Simulation summary

## hafnium pyroarsenate [P2_1/c, monoclinic]
DFT (r2SCAN) results
Bader partial charge averaged over Hf sites: 2.84 e
Bader partial charge averaged over As sites: 2.92 e
Bader partial charge averaged over O sites: -1.24 e

## strontium magnesium rhodium boride (SrMg2Rh2B) [P4/mmm, tetragonal]
DFT (r2SCAN) results
Bader partial charge averaged over Sr sites: 1.25 e
Bader partial charge averaged over Rh sites: -1.38 e
Bader partial charge averaged over B sites: -0.23 e

## SrAg3Bi2 [C2/m]
r2SCAN+rVV10 results
Bader partial charge averaged over Sr sites: 1.39 e
Bader partial charge averaged over Ag sites: -0.16 e
Bader partial charge averaged over Bi sites: -0.45 e

## rubidium uranium plutonium oxide (Rb2UPuO6) [Fm-3m, cubic]
r2SCAN+U results
Bader partial charge averaged over Rb sites: 0.84 e
Bader partial charge averaged over U sites: 3.00 e
Bader partial charge averaged over Pu sites: 2.49 e
Bader partial charge averaged over O sites: -1.20 e